Simulation summary

N_O-F complex near the a-Al2O3/a-InGaZnO4 interface, 6.5 Å from interface 1 on the amorphous InGaZnO4 side
functional: HSE06
remark: one site in one model; includes a wider rearrangement of the stack; not checked against measurements
binding energy of F relative to interstitial F at 6.3 Å into the amorphous InGaZnO4, positive for bound, EF at the a-InGaZnO4 CBM: -0.19 eV